CaCo₄Ga₈ in I4/mmm; r2SCAN; density of states at the Fermi level 0.37 per eV per atom
Ca₆AuIn₅ in Cmmm; r2SCAN; density of states at the Fermi level 0.48 per eV per atom
HfGaSn in Cmcm; r2SCAN; density of states at the Fermi level 0.44 per eV per atom
MoNi14Cu in P4/mmm; r2SCAN; density of states at the Fermi level 1.10 per eV per atom
Sc₂TiCo₃ in Cmmm; r2SCAN; density of states at the Fermi level 0.34 per eV per atom
Sc₂ZrFe₉ in R-3m; r2SCAN; density of states at the Fermi level 0.54 per eV per atom
MgCuAgGa in F-43m; r2SCAN; density of states at the Fermi level 0.20 per eV per atom
Ca2Au2Al in C2/c; r2SCAN; density of states at the Fermi level 0.54 per eV per atom
Zr6Pt2P in P-62m; r2SCAN; density of states at the Fermi level 0.82 per eV per atom
Ta2ZnC in P63/mmc; r2SCAN; density of states at the Fermi level 0.23 per eV per atom
Sr2Au4InGa3 in P-4m2; r2SCAN; density of states at the Fermi level 0.41 per eV per atom
Ba₂AgAu₄Sn₃ in P-4m2; r2SCAN; density of states at the Fermi level 0.39 per eV per atom